Computed values

formula	space group	system	theory	remark	result
Co<sub>3</sub>Ag<sub>2</sub>Ni	C2/m, No. 12	-	PBEsol+DMFT	-	largest screened d-shell local moment in the paramagnetic phase 1.117 μB; maximum equal-time d-shell moment 1.705 μB; quasiparticle mass enhancement factor m*/m<sub>b</sub> 3.160
LaRh2B2C	I4/mmm	on the lattice of LaRh2B2N	HSE06	without LO-TO splitting	highest phonon wavenumber at q = 0 (without LO–TO splitting) 1335 cm-1
ordered ScSb<sub>0.5</sub>P<sub>0.5</sub>	P6<sub>3</sub>/mmc, No. 194	-	r2SCAN	-	mass per unit volume 4.577 g/cm³; nearest-neighbor distance averaged over all atoms 2.747 Å; unit-cell parameter a 3.919 Å; unit-cell edge length c 13.24 Å; average distance from the Sc site to its 3 nearest neighbors 2.687 Å
Cu<sub>2</sub>NiSn	P4/mmm, No. 123	-	MACE-MPA-0 (machine-learned potential)	-	wavenumber of the lowest-lying optical phonon at the Brillouin zone centre (negative if imaginary) 100.3 cm-1